Compound & Symmetry & Case & Functional & Remark & Result \\
\hline
amorphous SiO₂ on an amorphous InGaZnO₄ substrate & - & O atom (bonded to 2 Ga at 1.84 to 1.85 Å and 1 In at 2.37 Å; 1.9 Å from the defect's centre; 3.8 Å into the amorphous InGaZnO4 from the interface) at a Ga vacancy with added H (charge 0; 2.8 Å into the amorphous InGaZnO4 from the interface) in a stack & HSE06 ΔSCF & atoms' shifts narrowly missed their lab check; one small model of the interface; includes a wider rearrangement of the stack & core-level O 1s binding-energy shift (relative to the same atom without the defect) -0.91 eV \\
monoclinic Ga₂O₃ & - & oxygen–hydrogen complex (Oᵢ–Hᵢ), charge +1, on the O site with 3 Ga at 1.84 to 1.94 Å, atom: O with 1 O at 1.43 Å and 2 Ga at 1.87 to 1.95 Å, bonded to the defect's own O & PBEsol ΔSCF on r2SCAN geometries & such values missed their lab check & core-level O 1s binding-energy shift (relative to the same site in the perfect crystal) 2.37 eV; core-level O 1s binding-energy shift (relative to the mean over O's sites in the perfect crystal) 2.15 eV \\
a-InZnO (In:Zn = 5:1) & - & O atom (neighbours In at 2.00 Å (which has 4 O), In at 2.03 Å (5 O), In at 2.19 Å (5 O); 3.04 Å from the defect) at an O vacancy (charge +2; the missing O was bonded to 1 In and 2 Zn; nearest metals In at 2.4 Å, Zn at 2.4 Å, Zn at 2.7 Å, In at 3.6 Å and In at 3.7 Å) & r2SCAN ΔSCF & not checked against measurements; a learned potential made the glass; without the cell's charged background, about 0.2 eV higher per unit of positive charge & core-level O 1s binding-energy shift (relative to its element's mean in the defect-free film) 0.58 eV \\
amorphous InGaZnO_x (In/Ga/Zn molar ratio 2/1/3) & - & O atom (neighbours Ga at 1.79 Å (which has 4 O), In at 2.13 Å (5 O), In at 2.17 Å (4 O); 2.68 Å from the defect) at an O vacancy (charge 0; the missing O was bonded to 1 In, 2 Ga and 1 Zn; nearest metals Ga at 1.5 Å, In at 1.9 Å, Zn at 2.0 Å, Ga at 2.4 Å and In at 3.2 Å) & LAK ΔSCF on r2SCAN geometries & not checked against measurements; a learned potential made the glass & core-level O 1s binding-energy shift (relative to its element's mean in the defect-free film) -0.33 eV \\
La-incorporated HfO₂/SiO₂ on Si(001) & - & O atom (bonded to 3 Hf at 2.04 to 2.18 Å; 0.9 Å into the amorphous HfO2 from the SiO2/HfO2 interface nearest the channel's upper face) in a stack & HSE06 ΔSCF & atoms' shifts narrowly missed their lab check; one small model of the interface; includes this model's interface dipole & core-level O 1s binding-energy shift (relative to the mean line inside the amorphous SiO2 on the channel's upper face) -1.75 eV \\
hydroxylated monoclinic HfO2(-111), with 2.3 terminal OH, 2.3 bridging OH and 2.3 H2O per nm² & - & O atom (in CHO2; bonded to C; accepting 3 H bonds from O) of reacted HCOOH (split into CHO2 (on Hf) and H (on O)), coverage 0.76 per nm² & r2SCAN ΔSCF on r2SCAN+rVV10 geometries & not checked against measurements; other products may be lower & core-level O 1s binding-energy shift (relative to O bonded to C in gaseous HCOOH) -1.98 eV; initial-state part of the O 1s shift (relative to O bonded to C in gaseous HCOOH) -0.07 eV; final-state (screening) part of the O 1s shift (relative to O bonded to C in gaseous HCOOH) -1.91 eV \\
pristine p(2×2)-reconstructed Si(100) with buckled dimers & - & O atom (in ClMoO2; bonded to Mo) of the adsorbed product of the step MoO2Cl2 → MoO2Cl* + Cl*, adsorbate coverage of 0.85 per nm² & HSE06 ΔSCF on r2SCAN+rVV10 geometries & not checked against measurements; the product may have lower forms; less sure, as electrons probably drifted into a level that the hole pulls down & core-level O 1s binding-energy shift (relative to O bonded to Mo in gaseous MoO2Cl2) -2.66 eV \\
α-cristobalite SiO₂ (101) with silanol number α_OH = 4.9 nm⁻² (single silanols) & - & O atom (in C13H17HfO; bonded to C and Hf; accepting 2 H bonds from O) of the adsorbed product of the step O-H* + Hf(MeCp)2Me(OMe) → O-Hf(MeCp)2(OMe)* + CH4, adsorbate coverage of 0.61 per nm² & PBEsol ΔSCF on r2SCAN+rVV10 geometries & not checked against measurements; the product may have lower forms & core-level O 1s binding-energy shift (relative to O bonded to C and Hf in gaseous Hf(MeCp)2Me(OMe)) 0.62 eV \\
bare TiN(100) surface & - & O atom (in MoO2; bonded to Mo, and to Ti of the surface; one of 2 alike) of the adsorbed product of the step MoO2Cl* → MoO2* + Cl* (earlier: MoO2Cl2 dissociates at its bond to Cl), adsorbate coverage of 0.86 per nm² & PBEsol ΔSCF on r2SCAN+rVV10 geometries & not checked against measurements; the product may have lower forms & core-level O 1s binding-energy shift (relative to O bonded to Mo in gaseous MoO2Cl2, after adding the adsorbate-free surface's work function) -5.69 eV \\
ordered Hf₀.₅Zr₀.₅O₂ & Pc & carbon at the oxygen position (CO), polar orthorhombic phase, Hf and Zr in alternate (001) planes, charge -2, on the O site with 2 Hf at 2.12 to 2.24 Å and 2 Zr at 2.15 to 2.26 Å, atom: O with 2 Hf at 2.10 to 2.16 Å and 1 Zr at 2.12 Å, 4.2 Å from the defect & HSE06 ΔSCF on r2SCAN geometries & such values missed their lab check & core-level O 1s binding-energy shift (relative to the same site in the perfect crystal) -0.52 eV; core-level O 1s binding-energy shift (relative to the mean over O's sites in the perfect crystal) -0.76 eV \\
a-InZnO (In:Zn = 1:1) & - & O atom (of those within 4 Å) whose 1s level changes most at an O vacancy holding one H (charge +1) & LAK ΔSCF on r2SCAN geometries & not checked against measurements; a learned potential made the glass; without the cell's charged background, about 0.2 eV higher per unit of positive charge; some sites include a lasting rearrangement of the glass & core-level O 1s binding-energy shift (relative to its element's mean in the defect-free film, mean over 12 sites) 0.03 eV; core-level O 1s binding-energy shift (relative to its element's mean in the defect-free film, lowest of 12 sites) -0.46 eV; core-level O 1s binding-energy shift (relative to its element's mean in the defect-free film, highest of 12 sites) 0.31 eV; core-level O 1s binding-energy shift (relative to its element's mean in the defect-free film, mean over the 4 sites where it's bonded to 2 In and 2 Zn) 0.06 eV; core-level O 1s binding-energy shift (relative to its element's mean in the defect-free film, mean over the 4 sites where it's bonded to 3 In and 1 Zn) 0.19 eV \\
low-density non-crystalline InGaZnO₄ (mass density 4.75 g/cm³) & - & O atom (neighbours Zn at 1.82 Å (which has 3 O), Ga at 1.84 Å (4 O), Zn at 1.94 Å (4 O); 2.92 Å from the defect) at an O vacancy holding one H (charge -1; as H on metal; the missing O was bonded to 1 Ga and 2 Zn; nearest metals Ga at 1.8 Å, Zn at 2.3 Å, Zn at 2.7 Å, In at 3.1 Å and Ga at 3.8 Å) & r2SCAN ΔSCF & not checked against measurements; a learned potential made the glass; metals trap two of the electrons, and in HSE06 such forms are almost never as stable as charge +1; without the cell's charged background, about 0.2 eV higher per unit of positive charge & core-level O 1s binding-energy shift (relative to its element's mean in the defect-free film) -0.09 eV \\